DFT results

1. Cr2 S6 Sn1 Tl2 (space group P-31m): r²SCAN shifted to the HSE06 gap n(0) 2.84, ε_inf 8.08, n at 589 nm 3.28, long-wavelength birefringence 0.016, optical birefringence at 589 nm 0.183, direct absorption onset at α = 1 μm⁻¹ 2.00 eV
2. Br5 Na1 Tc1 (space group C2/c): r²SCAN+rVV10 shifted to the HSE06 gap n(0) 2.36, ε_inf 5.56, n at 589 nm 2.76, long-wavelength birefringence 0.084, optical birefringence at 589 nm 0.380, direct absorption onset at α = 1 μm⁻¹ 1.84 eV